According to HSE06 on r2SCAN geometries, an In atom (with a share of the trapped electrons; neighbours O at 2.03, 2.19 and 2.20 Å; nearest metal In at 2.77 Å; 1.98 Å from the defect) at an O vacancy (charge 0; the missing O was bonded to 3 In and 1 Zn; nearest metals In at 1.5 Å, In at 2.0 Å, Zn at 2.8 Å, In at 2.8 Å and In at 3.3 Å) in low-density a-InGaZnO<sub>4</sub> model with ρ = 5.24 g·cm⁻³ (remark: such values missed their lab check, which had only other elements; a learned potential made the glass) has a ¹¹⁵In NQCC (C_Q) of -425 MHz and an EFG tensor asymmetry of 0.15.

According to HSE06 on r2SCAN geometries, an In atom (neighbours O at 2.08, 2.12, 2.18, 2.20, 2.23 and 2.37 Å; nearest metal Zn at 3.15 Å; 2.9 Å from the defect) at interstitial H (charge +1; as a hydroxyl; nearest metals In at 2.4 Å, In at 2.8 Å, In at 2.8 Å, In at 2.9 Å and Ga at 3.0 Å) in amorphous indium gallium zinc oxide with an atomic ratio of In:Ga:Zn = 4:1:1 (remark: such values missed their lab check, which had only other elements; a learned potential made the glass) has a ¹¹⁵In NQCC (C_Q) of -234 MHz and an EFG tensor asymmetry of 0.78.

According to LAK on r2SCAN geometries, an In atom (bonded to 6 O at 2.14 to 2.35 Å) in a-InGaO (In:Ga = 2:1) (undefected host, quenched structure no. 2) (remark: such values missed their lab check, which had only other elements; a learned potential made the glass) has a ¹¹⁵In NQCC (C_Q) of 238 MHz.

At the DFT (r2SCAN) level, an In atom (bonded to 6 O at 2.06 to 2.25 Å) in a-InGaO (In:Ga = 3:1) (undefected host, quenched structure no. 1) (remark: such values missed their lab check, which had only other elements; a learned potential made the glass; the sign means little, as η is near 1) shows a ¹¹⁵In NQCC (C_Q) of 173 MHz and an EFG tensor asymmetry of 0.92.

At the DFT (r2SCAN) level, an In atom (bonded to 6 O; 3.42 Å from the defect) at an O vacancy holding one H (charge -1; as H on metal; the missing O was bonded to 2 In and 1 Ga; nearest metals Ga at 1.9 Å, In at 2.2 Å, In at 2.5 Å, In at 3.5 Å and In at 3.7 Å) in amorphous indium gallium zinc oxide with an atomic ratio of In:Ga:Zn = 3:1:1 (remark: such values missed their lab check, which had only other elements; a learned potential made the glass; it may ionize in a larger cell; metals trap two of the electrons, and in HSE06 such forms are almost never as stable as charge +1) shows a ¹¹⁵In NQCC (C_Q) of -233 MHz and an EFG tensor asymmetry of 0.84.

At the HSE06 on r2SCAN geometries level, an In atom (bonded to 5 O and 1 H; to 6 O without the defect; 1.87 Å from the defect) at an O vacancy holding one H (charge -1; as H on metal; the missing O was bonded to 2 In and 2 Zn; nearest metals In at 1.3 Å, In at 1.7 Å, In at 2.8 Å, Zn at 3.8 Å and Ga at 3.8 Å) in amorphous indium gallium zinc oxide with an atomic ratio of In:Ga:Zn = 3:1:2 (remark: such values missed their lab check, which had only other elements; a learned potential made the glass; metals trap two of the electrons, and in HSE06 such forms are almost never as stable as charge +1) shows a ¹¹⁵In NQCC (C_Q) of 121 MHz.